First-principles data

| formula | space group | method | remark | result |
|---|---|---|---|---|
| La₂NiIr₃Al₄ | No. 115 | r2SCAN | - | Fermi-level density of states g(E_F) in the presence of SOC 0.59 per eV per atom; SOC-corrected cohesive energy 5.42 eV atom⁻¹ |
| CeNiPuO₆ | No. 163 | HSE06 | - | calculated direct band gap 2.35 eV |
| C₁₅H₁₃Cl₃LuN₃O | No. 2 | r2SCAN+rVV10 | - | average QTAIM charge of N -1.35 e; average QTAIM charge of H 0.18 e; average QTAIM charge of Lu 2.18 e; average QTAIM charge of C 0.20 e; average QTAIM charge of O -1.26 e; average QTAIM charge of Cl -0.75 e |
| ErB₂C₂ | No. 127 | r2SCAN | - | unscreened Drude plasma frequency ħω_p 5.34 eV; first (lowest) plasmon energy 1.71 eV; optical transparency window width ΔE above the plasmon 0.00 eV; total solar absorptance of an opaque surface 46 %; fraction of daylight transmitted by a 10-nm-thick film 65 %; hyperbolic bandwidth 0.17 eV |
| SrMg₂Ge | No. 129 | r2SCAN | - | abs(C_Q) for Ge 33.7 MHz; highest-frequency Ge NQR line 5.62 MHz |
| Y₂HgI₆ | No. 162 | r2SCAN+rVV10 shifted to the HSE06 gap | - | ordinary index n_o at 589 nm (E ⊥ c) 2.16; refractive index along the c axis at 589 nm 2.18 |
| Au₂ZnSn | No. 59 | r2SCAN | elastically unstable | elastic constant C11 133 GPa; elastic constant C12 98.5 GPa; elastic constant C13 75.6 GPa; elastic constant C22 138 GPa; elastic constant C23 69.8 GPa; elastic constant C33 81.7 GPa |
| FeRu₃Ga₂ | No. 123 | r2SCAN | - | electronic density of states at the Fermi level N(E_F) 0.77 per eV per atom |
| Sc₄CoNi₂ | No. 166 | r2SCAN | - | abs(C_Q) for Ni 3.28 MHz; highest-frequency Ni NQR line 1.65 MHz |
| platinum ditelluride | No. 166 | r2SCAN+rVV10 | - | ρλ figure of merit along the worst transport axis 39.8 ×10⁻¹⁶ Ω m² |
| Gd₅O₄(TeO₃)₂I₃ | No. 12 | r2SCAN | - | electron band mass 1.60 m₀ |
| Ni₃SnSb₅ | No. 10 | r2SCAN | - | nearest-neighbour Ni–Sb distance 2.53 Å; nearest-neighbour Ni–Sn distance 2.57 Å |
| Ti₃Zn₂Ga₂ | No. 65 | r2SCAN | - | occupation n_3d per Ti atom 3.1; DOS-weighted average of E − E_F over occupied Ti 3d states -1.53 eV; occupation n_3d per Zn atom 9.9; DOS-weighted average of E − E_F over occupied Zn 3d states -7.50 eV; occupation n_4s per Ga atom 1.2; DOS-weighted average of E − E_F over occupied Ga 4s states -6.99 eV |
| AlCrS₃ | No. 36 | r2SCAN+rVV10 | - | Pugh's ductility index (B/G) 1.81; longitudinal acoustic velocity 5.18 km s⁻¹; shear wave velocity 2.92 km s⁻¹; average speed of sound 3.25 km s⁻¹; Debye temperature T_D 360 K; amorphous limit of the lattice thermal conductivity 0.85 W m-1 K-1 |
| MnAu2(CN)8·8H2O | P-1 | r2SCAN+rVV10 | - | average QTAIM charge of Mn 1.62 e; average QTAIM charge of Au 0.87 e; average QTAIM charge of C 0.93 e; average QTAIM charge of O -1.27 e; average QTAIM charge of N -1.35 e; average QTAIM charge of H 0.64 e |
| SrCaMnTiO₆ | No. 99 | r2SCAN+U | - | electron band mass 0.43 m₀ |
| C3H12Li2N6O7S | C2/c | r2SCAN+rVV10 | - | elastic constant C44 4.8 GPa; elastic constant C55 6.5 GPa; elastic constant C66 9.6 GPa; elastic constant C15 6.7 GPa; elastic constant C25 1.3 GPa; elastic constant C35 0.8 GPa |
| BaCo2P2 | I4/mmm | r2SCAN + SOC | - | magnetic anisotropy constant K -0.30 MJ/m³; anisotropy energy E_ani -0.084 meV per magnetic atom; spin magnetisation 0.13 T |
| Ta4VRu3 | P4/mmm | r2SCAN | - | elastic constant C11 386 GPa; elastic constant C12 211 GPa; elastic constant C13 184 GPa; elastic constant C33 406 GPa; elastic constant C44 87.3 GPa; elastic constant C66 125 GPa |
| ScCu₂Ga | No. 194 | r2SCAN | - | elastic constant C11 210 GPa; elastic constant C12 91.9 GPa; elastic constant C13 62.1 GPa; elastic constant C33 195 GPa; elastic constant C44 53.2 GPa |
| C₁₇H₁₀ClF₄N₃ | No. 2 | HSE06 | - | calculated direct band gap 3.88 eV; calculated E_g^SOC 3.86 eV |
| CaAu₃Si₂ | No. 12 | r2SCAN | - | volume-normalised absorption cross-section of a small spherical particle in water over 400–700 nm 20 μm²/μm³; volume-normalised absorption cross-section of a small spherical particle in water over 700–1350 nm 5.6 μm²/μm³ |
| P₄O₃S₆ | No. 11 | HSE06 | - | calculated band-gap energy 4.13 eV |
| SrY₂Au₂ | No. 127 | r2SCAN | - | unscreened plasma frequency 2.75 eV; √⟨v_F²⟩ 2.92 ×10⁵ m/s; electrical resistivity times electron MFP 21.0 ×10⁻¹⁶ Ω m²; smallest intraband plasma frequency 2.57 eV; maximum plasma frequency 3.08 eV; product of resistivity and electron mean free path along the most favourable axis 17.5 ×10⁻¹⁶ Ω m² |